Ca2Mg(CO3)3 in P31c, #159 by DFT (r2SCAN) -> electron mass (in the ab plane) 1.7 m_e, electron mass (along c) 8.9 m_e
Ce6TiSi2S14 in P3 by DFT (r2SCAN) -> electron mass (in the ab plane) 4.1 m_e, electron mass (along c) 2.7 m_e